Calculated properties

Crystal	Method	d_reactant(Ir-C), leaving ligand [Å]	Overall Wiberg-Mayer bond order between the leaving ligand and the rest of the complex	Relaxed force constant of the dissociating bond [N/m]	q_Bader(LG), reactant (LG = leaving group) [e]	Unrelaxed electronic dissociation energy [kJ mol⁻¹]
gas-phase reaction Ir(EtCp)(CO)2 → Ir(EtCp)(CO) + CO	PBE0-D3(BJ)	1.843	1.13	441	-0.19	325